surface reaction N2O* → N2* + O* over Ir(111) in the presence of 3.1 adsorbed acac groups per nm², 1.61 nm² cell, acac: acetylacetonate by optB88-vdW//rev-vdW-DF2 (remark: not checked against measurements; an adsorbed state may be short-lived; the layer rearranges into a lower form than its reference; the layer has a lower arrangement that the search missed; the search may have missed a lower arrangement of the layer) => reaction energy (each species adsorbed separately) -1.64 eV